Simulation summary

r2SCAN+rVV10 run on nickel chromium selenide Ni2Cr2Se5 [P21/m] finished: D_calc = 6.23 g/cm³, signed distance to the hull of all other phases (positive above) = 33 meV atom⁻¹, cohesive energy = 4.02 eV atom⁻¹, total density of states (TDOS) at E_F = 0.35 per eV per atom
r2SCAN+U run on BaW2O6 [C2/m] finished: D_calc = 7.08 g/cm³, signed distance to the hull of all other phases (positive above) = 68 meV atom⁻¹
r²SCAN run on KNaNpO3 [P-1] finished: D_calc = 6.08 g/cm³, signed distance to the hull of all other phases (positive above) = -21 meV atom⁻¹, cohesive energy = 5.12 eV atom⁻¹
r²SCAN run on manganese iron boride MnFeB [C2/c] finished: D_calc = 7.16 g/cm³, signed distance to the hull of all other phases (positive above) = 90 meV atom⁻¹, cohesive energy = 4.92 eV atom⁻¹, total density of states (TDOS) at E_F = 0.37 per eV per atom
r²SCAN run on zinc molybdenum nitride ZnMoN2 [P63mc] finished: D_calc = 7.52 g/cm³, signed distance to the hull of all other phases (positive above) = 15 meV atom⁻¹, cohesive energy = 4.59 eV atom⁻¹
r²SCAN run on barium hafnium niobium telluride Ba2HfNbTe6 [P3] finished: D_calc = 6.29 g/cm³, signed distance to the hull of all other phases (positive above) = 47 meV atom⁻¹, cohesive energy = 4.31 eV atom⁻¹, total density of states (TDOS) at E_F = 0.28 per eV per atom
r2SCAN+rVV10 run on zirconium tantalum vanadium selenide ZrTaV2Se6 [P63] finished: D_calc = 6.75 g/cm³, signed distance to the hull of all other phases (positive above) = 37 meV atom⁻¹, cohesive energy = 5.20 eV atom⁻¹, total density of states (TDOS) at E_F = 0.23 per eV per atom
r²SCAN run on molybdenum nitride Mo2N3 [P-62m] finished: D_calc = 7.04 g/cm³, cohesive energy = 5.59 eV atom⁻¹, total density of states (TDOS) at E_F = 0.156 per eV per atom
r²SCAN run on Ru2FeAl [Fm-3m] finished: D_calc = 9.03 g/cm³, signed distance to the hull of all other phases (positive above) = -11 meV atom⁻¹, cohesive energy = 5.60 eV atom⁻¹, total density of states (TDOS) at E_F = 0.56 per eV per atom
r²SCAN run on Zr5GaBi [Pnma] finished: D_calc = 7.70 g/cm³, signed distance to the hull of all other phases (positive above) = 100 meV atom⁻¹, cohesive energy = 5.15 eV atom⁻¹, total density of states (TDOS) at E_F = 0.61 per eV per atom
r²SCAN run on F22H6NRbSi2Sr [P1] finished: D_calc = 2.60 g/cm³, signed distance to the hull of all other phases (positive above) = 12 meV atom⁻¹, cohesive energy = 3.84 eV atom⁻¹
r²SCAN run on ScIn5O4 [P2/m] finished: D_calc = 6.21 g/cm³, signed distance to the hull of all other phases (positive above) = 140 meV atom⁻¹, cohesive energy = 4.34 eV atom⁻¹, total density of states (TDOS) at E_F = 0.18 per eV per atom